Simulation summary

C6H9GdO9 (space group P21) | r2SCAN+rVV10 | me* (DOS) 21 m0 | effective DOS Nc (T = 300 K) 2.5e+21 cm^-3 | energy separation to the next conduction band of the same spin 0.00 eV | absolute energy difference between the majority- and minority-spin conduction band edges 0.51 eV | effective mass (holes) 3.8 m0 | m*_DOS,h 2.5 m0
trigonal TlBaScF6 (space group P312) | r2SCAN meta-GGA | me* (DOS) 1.4 m0 | effective DOS Nc (T = 300 K) 4.1e+19 cm^-3 | energy separation to the next conduction band 1.10 eV | effective mass (holes) 9.1 m0 | m*_DOS,h 11 m0 | Nv at 300 K 8.7e+20 cm^-3
NiCrO(PO4) (space group C2/c) | r2SCAN+U | me* (DOS) 1.3 m0 | effective DOS Nc (T = 300 K) 3.8e+19 cm^-3 | energy separation to the next conduction band of the same spin 0.36 eV | absolute energy difference between the majority- and minority-spin conduction band edges 1.07 eV | effective mass (holes) 2.5 m0 | m*_DOS,h 2.1 m0
monoclinic C8H8Cl2O6 (space group P2_1/c) | r2SCAN+rVV10 | me* (DOS) 5.4 m0 | effective DOS Nc (T = 300 K) 3.2e+20 cm^-3 | energy separation to the next conduction band 0.13 eV | effective mass (holes) 5.0 m0 | m*_DOS,h 4.8 m0 | Nv at 300 K 2.6e+20 cm^-3
triclinic C9H7FO4 (space group P-1) | r2SCAN+rVV10 | me* (DOS) 6.2 m0 | effective DOS Nc (T = 300 K) 3.9e+20 cm^-3 | energy separation to the next conduction band 0.17 eV | effective mass (holes) 10 m0 | m*_DOS,h 11 m0 | Nv at 300 K 9.5e+20 cm^-3
rhombohedral PbBi6Te10 (space group R-3m) | r2SCAN+rVV10 | me* (DOS) 0.26 m0 | effective DOS Nc (T = 300 K) 3.3e+18 cm^-3 | energy separation to the next conduction band 0.08 eV | effective mass (holes) 0.28 m0 | m*_DOS,h 0.29 m0 | Nv at 300 K 3.8e+18 cm^-3
monoclinic C13H14MnNO3 (space group C2) | r2SCAN+rVV10 | me* (DOS) 5.9 m0 | effective DOS Nc (T = 300 K) 3.6e+20 cm^-3 | energy separation to the next conduction band 0.03 eV | effective mass (holes) 22 m0 | m*_DOS,h 13 m0 | Nv at 300 K 1.2e+21 cm^-3
rhombohedral K2EuBe2F8 (space group R-3m) | r2SCAN meta-GGA | me* (DOS) 0.38 m0 | effective DOS Nc (T = 300 K) 5.8e+18 cm^-3 | energy separation to the next conduction band of the same spin 1.74 eV | absolute energy difference between the majority- and minority-spin conduction band edges 0.37 eV | m*_DOS,h 48 m0 | Nv at 300 K 8.3e+21 cm^-3
trigonal KGaPaCl6 (space group P-31c) | r2SCAN+rVV10 | me* (DOS) 25 m0 | effective DOS Nc (T = 300 K) 3.2e+21 cm^-3 | energy separation to the next conduction band of the same spin 0.00 eV | absolute energy difference between the majority- and minority-spin conduction band edges 0.34 eV | m*_DOS,h 25 m0 | Nv at 300 K 3.2e+21 cm^-3
monoclinic Mg4W2O9 (space group C2/c) | r2SCAN+U | me* (DOS) 4.5 m0 | effective DOS Nc (T = 300 K) 2.4e+20 cm^-3 | energy separation to the next conduction band of the same spin 0.00 eV | absolute energy difference between the majority- and minority-spin conduction band edges 0.40 eV | effective mass (holes) 5.2 m0 | m*_DOS,h 5.0 m0
orthorhombic ordered Hg0.5Zn0.5S (space group Pmc2_1) | r2SCAN meta-GGA | me* (DOS) 0.12 m0 | effective DOS Nc (T = 300 K) 1.1e+18 cm^-3 | energy separation to the next conduction band 1.15 eV | effective mass (holes) 0.70 m0 | m*_DOS,h 0.90 m0 | Nv at 300 K 2.1e+19 cm^-3
monoclinic Mg2CdTe3 (space group Cc) | r2SCAN+rVV10 | me* (DOS) 0.18 m0 | effective DOS Nc (T = 300 K) 1.9e+18 cm^-3 | energy separation to the next conduction band 0.60 eV | effective mass (holes) 0.84 m0 | m*_DOS,h 2.5 m0 | Nv at 300 K 9.7e+19 cm^-3
monoclinic Ba6P2NBr3 (space group C2/m) | r2SCAN+rVV10 | me* (DOS) 1.2 m0 | effective DOS Nc (T = 300 K) 3.1e+19 cm^-3 | energy separation to the next conduction band 0.31 eV | effective mass (holes) 9.6 m0 | m*_DOS,h 15 m0 | Nv at 300 K 1.4e+21 cm^-3
hexagonal In3PO4 (space group P6_3) | r2SCAN meta-GGA | me* (DOS) 1.7 m0 | effective DOS Nc (T = 300 K) 5.6e+19 cm^-3 | energy separation to the next conduction band 0.61 eV | effective mass (holes) 0.57 m0 | m*_DOS,h 3.7 m0 | Nv at 300 K 1.8e+20 cm^-3
orthorhombic Rb5O2F (space group Cmcm) | r2SCAN+rVV10 | me* (DOS) 0.47 m0 | effective DOS Nc (T = 300 K) 8.1e+18 cm^-3 | energy separation to the next conduction band 0.62 eV | effective mass (holes) 8.5 m0 | m*_DOS,h 15 m0 | Nv at 300 K 1.5e+21 cm^-3
monoclinic Na3Pr2HoSe6 (space group C2/m) | r2SCAN+rVV10 | me* (DOS) 1.3 m0 | effective DOS Nc (T = 300 K) 3.6e+19 cm^-3 | energy separation to the next conduction band 0.34 eV | effective mass (holes) 1.1 m0 | m*_DOS,h 2.7 m0 | Nv at 300 K 1.1e+20 cm^-3
monoclinic Cs4UBr7 (space group C2/m) | r2SCAN+U | me* (DOS) 2.6 m0 | effective DOS Nc (T = 300 K) 1.1e+20 cm^-3 | energy separation to the next conduction band of the same spin 0.00 eV | absolute energy difference between the majority- and minority-spin conduction band edges 0.60 eV | effective mass (holes) 31 m0 | m*_DOS,h 17 m0
monoclinic Er2OS2 (space group P2_1/c) | r2SCAN meta-GGA | me* (DOS) 5.7 m0 | effective DOS Nc (T = 300 K) 3.4e+20 cm^-3 | energy separation to the next conduction band 0.00 eV | effective mass (holes) 1.1 m0 | m*_DOS,h 1.3 m0 | Nv at 300 K 3.8e+19 cm^-3
rhombohedral Cs2Zr(IO3)6 (space group R-3) | r2SCAN meta-GGA | me* (DOS) 4.9 m0 | effective DOS Nc (T = 300 K) 2.7e+20 cm^-3 | energy separation to the next conduction band 0.05 eV | effective mass (holes) 3.3 m0 | m*_DOS,h 3.3 m0 | Nv at 300 K 1.5e+20 cm^-3
triclinic C13H14O6 (space group P-1) | r2SCAN+rVV10 | me* (DOS) 7.3 m0 | effective DOS Nc (T = 300 K) 4.9e+20 cm^-3 | energy separation to the next conduction band 0.04 eV | effective mass (holes) 9.0 m0 | m*_DOS,h 7.8 m0 | Nv at 300 K 5.4e+20 cm^-3
C4H10Cl2N10Zn (space group C2/c) | r2SCAN+rVV10 | me* (DOS) 16 m0 | effective DOS Nc (T = 300 K) 1.6e+21 cm^-3 | energy separation to the next conduction band 0.00 eV | effective mass (holes) 22 m0 | m*_DOS,h 13 m0 | Nv at 300 K 1.2e+21 cm^-3
tetragonal SrCrF4 (space group I4/mcm) | r2SCAN+U | me* (DOS) 1.2 m0 | effective DOS Nc (T = 300 K) 3.3e+19 cm^-3 | energy separation to the next conduction band of the same spin 0.23 eV | absolute energy difference between the majority- and minority-spin conduction band edges 0.05 eV | effective mass (holes) 29 m0 | m*_DOS,h 17 m0
Ba8PN3Br4 (space group R-3m) | r2SCAN+rVV10 | me* (DOS) 1.3 m0 | effective DOS Nc (T = 300 K) 3.6e+19 cm^-3 | energy separation to the next conduction band 0.00 eV | effective mass (holes) 3.7 m0 | m*_DOS,h 5.1 m0 | Nv at 300 K 2.9e+20 cm^-3
orthorhombic TiAt2Br (space group Amm2) | r2SCAN+rVV10 | me* (DOS) 8.6 m0 | effective DOS Nc (T = 300 K) 6.4e+20 cm^-3 | energy separation to the next conduction band 0.00 eV | effective mass (holes) 1.9 m0 | m*_DOS,h 4.8 m0 | Nv at 300 K 2.7e+20 cm^-3